Simulation summary

r²SCAN molecular dynamics gives the recoil ejection of HfF from the surface of F-modified a-HfO2 (O → 2 F, 0.8 per nm²), initially bare (outward-normal kick to the whole HfF group incl. shared ligands, 5 Hf-O and 1 F-Hf bonds to the surface, Hf 1.08 Å below the highest atom, 1.19 nm² cell, 0 K, one trajectory, 20.49 eV recoil, departing fragment = kicked atoms plus ligands that stayed on them, minus any that broke away) (remark: a learned potential made the glass) a rise of the departing fragment (at 13.28 fs) of 0.58 Å, a rise of the departing fragment (at 24.21 fs) of 1.02 Å, a rise of the departing fragment (at 37.84 fs) of 1.53 Å, a rise of the departing fragment (at 51.91 fs) of 2.02 Å, a rise of the departing fragment (at 67.86 fs) of 2.52 Å and a rise of the departing fragment (at 85.69 fs) of 3.02 Å. r²SCAN molecular dynamics predicts that the recoil ejection of Si(NH3) from the surface of β-Si3N4(0001) with 6.0 NH2 and 6.0 NH per nm², then modified (added HCl: 0.7 per nm²) (kick along the outward normal to the group Si(NH3) as a whole, which has 3 Si-N bonds to the surface and whose Si lies 2.70 Å below the highest atom, 1.50 nm² cell at 0 K, one trajectory after a recoil of 33.18 eV, the departing fragment being the kicked atoms with any ligands that hung on them, less any that have broken away) has a rise of the departing fragment (at 38.03 fs) of 3.53 Å, a rise of the departing fragment (at 45.33 fs) of 4.03 Å, a rise of the departing fragment (at 69.95 fs) of 4.50 Å, a rise of the departing fragment (at 84.3 fs) of 5.05 Å and a rise of the departing fragment (at 97.09 fs) of 5.51 Å.